low-density non-crystalline InGaZnO4 (mass density 4.75 g/cm³), interstitial H (charge 0; as H on metal; nearest metals Zn at 1.7 Å, In at 2.6 Å, In at 2.8 Å, In at 3.0 Å and Ga at 3.2 Å) by r2SCAN (remark: not checked against measurements; a learned potential made the glass; the structure isn't a minimum in HSE06; this form is never the stable one in HSE06) -> RMS field spread σ_B of the whole In, Ga and H EPR hyperfine pattern about its center of gravity 21.3 mT, rms width of the whole ESR spectrum from In, Ga and H hyperfine coupling with the dominant nucleus omitted 11.4 mT, participation ratio P of the spin distribution (~170-atom cell, whole cell = 1) 0.033